{"compound": "a-In–Ga–Zn–O with cation ratio In:Ga:Zn = 1:2:1", "system": "In atom (bonded to 6 O; 3.99 Å from the defect) at interstitial H (charge -1; as H on metal; nearest metals Zn at 1.7 Å, In at 2.0 Å, In at 2.6 Å, Zn at 3.0 Å and Ga at 3.1 Å)", "method": "HSE06 on r2SCAN geometries", "remark": "such values missed their lab check, which had only other elements; a learned potential made the glass; usually not the lowest form at this charge", "¹¹⁵In quadrupolar coupling constant C_Q [MHz]": -239}
{"compound": "the gas-phase dissociation SiH2Et2 → SiHEt2 + H", "method": "PBE0-D3(BJ)//ωB97X-D3(BJ)", "remark": "not checked against measurements", "BDE at 0 K [eV]": 3.75}